Calculated properties

At the PBEsol level, Mnᵢ diffusion in C-type Sc₂O₃ (path: the lowest for long-range travel, charge +3) (remark: not checked against measurements) shows an activation barrier for hopping of 0.86 eV. At the level of a mean-field microkinetic model on optB88-vdW//rev-vdW-DF2 (worse than guessing on published processes), thermal ALD of tungsten films on W(110) from WCl₅, with NH₃ as the second reactant (doses: 10 Pa for 2 s then 100 Pa for 10 s, with 5 s purges) (remark: this model missed its lab check; saturation is unsure, as dense layers rebuild the surface; no growth of W, with solid W2N favoured; that may be false, as this functional puts deposition too far uphill) shows a net areal density of W atoms added per cycle at 100 °C of 0.00 atoms/nm². According to G0W0@ωB97X-D3(BJ)//ωB97X-D3(BJ), gaseous Cu(dmap)2 (name: bis(1-dimethylamino-2-propoxo)copper) (remark: not checked against measurements) has an ionization energy of occupied level 49, counted from the highest, degenerate levels grouped of 22.4 eV, an ionization energy of occupied level 50, counted from the highest, degenerate levels grouped of 23.2 eV, an ionization energy of occupied level 51, counted from the highest, degenerate levels grouped of 23.7 eV, an ionization energy of occupied level 52, counted from the highest, degenerate levels grouped of 28.3 eV and an ionization energy of occupied level 53, counted from the highest, degenerate levels grouped of 29.2 eV. According to ωB97M-V//r2SCAN+rVV10, the reaction Ba* + F* + Si(CH3)3(OCH3)(g) → Ba(OCH3)* + SiF(CH3)3(g) at a top Ba atom (originally bonded to 7 F) on BaF2(111) (1.48 nm² cell) (remark: not checked against measurements) has a ΔE of ligand uptake of 0.39 eV.